Ga$_{3}$InN$_{3}$As (P3m1) by DFT-PBEsol → mean atomic volume 14.8 Å³ per atom
CdZnSeTe (Pmm2), +2% biaxial strain in the (001) plane by SOGGA → mean atomic volume 28.0 Å³ per atom
Sc$_{2}$ZrGaO (scandium zirconium gallium oxide) (P4/mmm) by DFT-PBEsol → mean atomic volume 16.2 Å³ per atom
Sr$_{2}$Ir$_{2}$AlSi (strontium iridium aluminum silicide) (P4mm), -4.5% biaxial strain in the (001) plane by SCAN → DOS near E$_{F}$ (about ±0.2 eV) 0.683 states/eV per atom, E$_{strained}$ − E$_{unstrained}$ 55.31 meV/atom, mean in-plane stress (negative in compression) -7.678 GPa
Sc$_{2}$InN$_{3}$ (scandium indium nitride) (I4/mmm) by DFT-HSE06 → theoretical minimum direct band gap 1.650 eV
Mg$_{2}$SSe (P-4m2), -1.2% uniaxial strain along [001] by vdW-DF2 → E$_{strained}$ − E$_{unstrained}$ 0.466 meV/atom, axial stress under uniaxial loading (tensile positive) -0.369 GPa
intermetallic Ca$_{3}$Mg$_{3}$Ga$_{2}$ (P-62m) by DFT-r2SCAN → theoretical bandgap energy 0.00 eV
In$_{4}$N$_{3}$Sb (Pmm2) by mBEEF (remark: doubtful: it includes the strain energy of another functional's geometry) → formation energy from the elements 0.17 eV per atom
Cs$_{3}$KLi$_{2}$P$_{2}$ (cesium potassium lithium phosphide) (Pm) by BEEF-vdW → mean atomic volume 35.2 Å³ per atom
In$_{3}$Al$_{2}$N$_{3}$P$_{2}$ (R3m) by DFT-r2SCAN → lowest q = 0 optical phonon frequency ν$_{opt}$ (minus sign if imaginary) 37.71 cm⁻¹
TiSnS$_{2}$Se$_{2}$ (Imm2) by PET-OMAD-S (machine-learned potential) (remark: without LO-TO splitting) → ω$_{max}$(Γ) 331 cm⁻¹
BaSrSi (barium strontium silicide) (F-43m) by DFT-r2SCAN → Voigt–Reuss–Hill shear modulus 14.12 GPa, Young's modulus E in the Hill approximation 35.96 GPa, C$_{11}$ 57.73 GPa, C$_{12}$ 10.82 GPa, C$_{44}$ 9.92 GPa
Mo$_{2}$SnP (molybdenum tin phosphide) (Pmn2$_{1}$), on the lattice of Mo2AsP by DFT-PBEsol → room-temperature resistivity 66.0 μΩ-cm
GaSb (gallium antimonide) by PET-OMat-S (machine-learned potential) → orientation-averaged phonon thermal conductivity at 300 K 24.27 W/m-K, average lattice thermal conductivity of the isotopically pure crystal at 300 K 24.81 W/m-K [experimental value: thermal conductivity = 0.33 W/(cm K) (zincblende)]
WSi (P4/nmm), +2% uniaxial strain along [100] by PET-OMAD-S (machine-learned potential) → lowest q = 0 optical phonon frequency ν$_{opt}$ (minus sign if imaginary) 160.4 cm⁻¹
SnO2 (I-4) by MACE-MPA-0+D3(BJ) (machine-learned potential) → formation energy from the elements -1.48 eV per atom [experimental value: SnO2 (rutile, P42/mnm): formation enthalpy = -138.8 kcal/mol]
Sc$_{2}$Se$_{2}$Te (Immm) by AK13 → theoretical minimum direct band gap 1.769 eV
intermetallic ZrTiZn (P4/mmm) by optB86b-vdW → formation energy from the elements -0.15 eV per atom
intermetallic TiGa (P4/mmm) by DFT (LDA) (remark: doubtful: it includes the strain energy of another functional's geometry) → formation energy from the elements -0.10 eV per atom
SrZn$_{2}$GaGe (strontium zinc gallium germanide) (Fmm2) by PET-OMat-S (machine-learned potential) → mean atomic volume 20.8 Å³ per atom
ZrFeRhGa (F-43m), +1.5% biaxial strain in the (001) plane by DFT-r2SCAN → theoretical bandgap energy 0.00 eV
Sn$_{3}$PtS$_{6}$Se$_{2}$ (P3m1), +2.4% uniaxial strain along [11-20] by PET-OMat-S+D3(BJ) (machine-learned potential) → E$_{strained}$ − E$_{unstrained}$ 4.167 meV/atom, axial stress under uniaxial loading (tensile positive) 2.478 GPa
Fe$_{2}$CoGe (iron cobalt germanide) (P4/mmm) by HISS → DOS near E$_{F}$ (about ±0.2 eV) 0.281 states/eV per atom, spin polarisation near the Fermi level -19.97 %, largest local magnetic moment (spin contribution) 3.272 μ_B
NaZn$_{2}$GaO$_{4}$ (sodium zinc gallium oxide) (I-42m), +2% biaxial strain in the (110) plane by DFT-r2SCAN → mean atomic volume 12.5 Å³ per atom
Fr2SnCl4 (I4/mmm), on the lattice of Fr2GeCl4 by DFT-HSE06 → theoretical minimum direct band gap 1.544 eV
CuHg$_{2}$GaTe$_{4}$ (copper mercury gallium telluride) (I-4) by DFT-PBEsol (remark: doubtful) → orientation-averaged phonon thermal conductivity at 300 K 2.006 W/m-K, c-axis κ$_{lat}$ at 300 K 1.947 W/m-K, average lattice thermal conductivity of the isotopically pure crystal at 300 K 2.014 W/m-K
L12 Pt$_{3}$Cd by DFT-r2SCAN → DOS near E$_{F}$ (about ±0.2 eV) 0.883 states/eV per atom, mean Fermi speed 4.511 10⁵ m/s
Ga4BAs5 (I-4m2), -1% uniaxial strain along [100] by revPBE0 → mean atomic volume 21.0 Å³ per atom
SnZnSeTe (Pm) by DFT-PBEsol → Voigt–Reuss–Hill shear modulus 16.17 GPa, Young's modulus E in the Hill approximation 39.11 GPa, ν$_{VRH}$ 0.210, longitudinal acoustic velocity (polycrystalline average) 2.761 km/s, polycrystalline shear wave velocity 1.673 km/s, θ$_{D}$^el 181.1 K
Cs$_{2}$GaF$_{5}$ (cesium gallium fluoride) (P4/mmm) by HISS → m$_{e}$* 0.58 m_e
ScAuS$_{2}$ (scandium gold sulfide) (R-3m) by DFT-HSE06 → theoretical minimum direct band gap 3.127 eV
fluorite CaF$_{2}$, started as Immm by DFT-r2SCAN → Voigt–Reuss–Hill shear modulus 44.92 GPa, Young's modulus E in the Hill approximation 115.7 GPa, C$_{11}$ 171.4 GPa, C$_{12}$ 50.55 GPa, C$_{44}$ 36.78 GPa [experimental value: shear modulus = 41.8 GPa (fluorite, isotropic polycrystal average), Young's modulus = 103 GPa, C11 = 164.94 GPa (single crystal, 295.5 K), C12 = 43.98 GPa (single crystal, 298 K), C44 = 33.7 GPa (single crystal, 298 K, adiabatic)]